Calculated properties

* Ba2TeBr2F in Ibam: r2SCAN+rVV10 electrons per atom (filled shells, Ba 5p) 6.0, band centre from the Fermi level (filled shells, Ba 5p) -12.82 eV, electrons per atom (filled shells, Te 5s) 1.9, band centre from the Fermi level (filled shells, Te 5s) -10.19 eV, electrons per atom (filled shells, Te 5p) 4.7, band centre from the Fermi level (filled shells, Te 5p) -1.60 eV
* yttrium oxyorthogermanate in C2/c, monoclinic: r2SCAN electrons per atom (filled shells, Y 4d) 1.1, band centre from the valence band top (filled shells, Y 4d) -2.14 eV, electrons per atom (filled shells, Ge 4s) 0.5, band centre from the valence band top (filled shells, Ge 4s) -6.39 eV, electrons per atom (filled shells, Ge 4p) 1.0, band centre from the valence band top (filled shells, Ge 4p) -3.63 eV
* PdPtSb2 in P-3m1: r2SCAN electrons per atom (filled shells, Pd 4d) 9.3, band centre from the Fermi level (filled shells, Pd 4d) -3.48 eV, electrons per atom (filled shells, Pt 5d) 9.0, band centre from the Fermi level (filled shells, Pt 5d) -3.97 eV, electrons per atom (filled shells, Sb 5s) 1.7, band centre from the Fermi level (filled shells, Sb 5s) -9.77 eV
* Al₂Zn₂Ag₅ in P1̄, triclinic: r2SCAN electrons per atom (filled shells, Ag 4d) 9.8, band centre from the Fermi level (filled shells, Ag 4d) -5.45 eV, electrons per atom (filled shells, Zn 3d) 10, band centre from the Fermi level (filled shells, Zn 3d) -7.83 eV, electrons per atom (filled shells, Al 3p) 2.8, band centre from the Fermi level (filled shells, Al 3p) -3.67 eV